Simulation summary

optB88-vdW run on Al5AgMoNb (space group #25) (remark: doubtful: it includes the strain energy of another functional's geometry) finished: heat of formation = -0.27 eV/atom
DFT-r2SCAN run on NaSrHfNbO6 (space group F-43m) finished: mean atomic volume = 13.1 Å3/atom
DFT-r2SCAN run on GaAg2Ca3 (space group #123) finished: bulk modulus K = 41 GPa
DFT-PBEsol run on Ba3SrNb2O9 (space group P-3m1), +6.75% shear strain between [0001] and [11-20] (remark: doubtful) finished: electron effective mass m* = 0.77 m0
DSH+SOC run on C10H10F6ClN2P (space group #12) finished: theoretical energy gap = 7.60 eV
QSGW run on Al2ScLaO6 (space group #164) finished: theoretical E_g^dir = 6.933 eV, median optical transition energy = 12.90 eV
DFT-r2SCAN run on Ga2Al2ScN5 (space group #119), ordering with Imm2 symmetry, 0% of pairs unlike finished: mean atomic volume = 11.6 Å3/atom
SevenNet-l3i5 (machine-learned potential) run on PtCo2CuRuAl5 (space group Cm), +3% uniaxial strain along [010], other dimensions held finished: total energy per atom referenced to zero strain = 8.685 meV/atom, σ (uniaxial, tension positive) = 6.374 GPa